Calculated properties

4H-SiC, Si-site Os (Os_{Si}), 4H polytype, charge +2, spin 1, on the quasi-cubic site of Si, about C3v symmetry, nucleus: Si with 4 C at 1.87 to 1.94 Å, 3.16 Å from the atom with the most spin, mean of 9 alike | r2SCAN on HSE06 geometries (remark: the isotropic part lacks core polarization) | ²⁹Si isotropic hyperfine coupling constant -18.4 MHz | anisotropic part b of the silicon-29 hyperfine interaction (where A∥ = a + 2b) -2.77 MHz
diamond cubic Si (space group Fd-3m), Au on Si's site next to interstitial Fe, charge +1, spin 1, about Cs symmetry, nucleus: Si with 4 Si at 2.34 to 2.40 Å and 1 Fe at 2.57 Å, 2.57 Å from the atom with the most spin | r2SCAN on HSE06 geometries (remark: may be spin-contaminated; the isotropic part lacks core polarization) | ²⁹Si isotropic hyperfine coupling constant -17.2 MHz | anisotropic part b of the silicon-29 hyperfine interaction (where A∥ = a + 2b) 2.19 MHz